First-principles data

With RPBE ΔSCF on r²SCAN+rVV10 geometries, we obtain for a surface Ni atom (bonded to 5 Si, and to N of the adsorbate; 1.7 Å below the adsorbate-free surface's top heavy atom) beside reacted NO (split into N (on Ni and Si) and O (on Si)) on clean (010)-oriented NiSi surface (Pnma convention, b shorter than a and c) (coverage 0.89 × 10¹⁴ cm⁻²) (remark: its lab check passed, but had no case like this; the thin slab distorts; the surface is metastable, as it has a lower form; other products may be lower) a Ni 2p3/2 CLS relative to the substrate component of -0.47 eV.